DFT results

amorphous InGaZnO4 of low density (4.75 g/cm³), O atom (neighbours Ga at 1.83 Å (which has 4 O), Ga at 1.87 Å (4 O), In at 2.36 Å (6 O)), defect-free, quenched sample 8, rearranged to a lower form, 1 eV broadening, energy scale calibrated to ZnO's measured peak
functional: r2SCAN with a full core hole
remark: not checked against measurements; a learned potential made the glass
O K-edge absorption cross section at the 1st of 2 peaks: 1.05 Mb
maximum cross-section σ_max of O K-edge absorption peak 2 of 2: 0.63 Mb